Simulation summary

When Ca$_{6}$N$_{2}$AsP (Pmn2$_{1}$) is calculated with PBEsol, the mean electron effective mass is 0.40 electron masses.
When a 2D sheet of ordered AlSe$_{0.5}$S$_{0.5}$ (P6$_{3}$mc) (2L) is calculated with PBE+D3(BJ), the mean electron effective mass is 0.51 electron masses.
When Na$_{2}$PtH$_{4}$ (I4/mmm) is calculated with PBEsol, the mean electron effective mass is 0.53 electron masses.
We ran PBEsol on rubidium tetrachlorocadmate (I4/mmm) and found that its mean electron effective mass is 0.48 electron masses.
When ordered Sn$_{0.5}$Si$_{2}$Ge$_{0.5}$N$_{4}$ (Pm) is calculated with PBEsol, the mean electron effective mass is 0.44 electron masses.
We ran rVV10 on MgSnGe4O6 (Pmm2) and found that its mean electron effective mass is 0.46 electron masses.
When a 2D sheet of SnPtS$_{4}$ (C2/m) (1 layer thick) is calculated with r2SCAN+D3(BJ), the mean electron effective mass is 0.50 electron masses.
We ran PBEsol on ordered In$_{0.6}$Al$_{0.4}$P$_{0.6}$As$_{0.4}$ (Cm) and found that its mean electron effective mass is 0.08 electron masses.